First-principles data

Crystal	Symmetry	Theory	Result
SrNbPO₂	P4/mmm	WC	DOS near EF (about ±0.2 eV) 0.117 states/eV per atom
V₄Pt₅Pd	P4/mmm	r2SCAN+SOC	atomic volume 14 Å^3/atom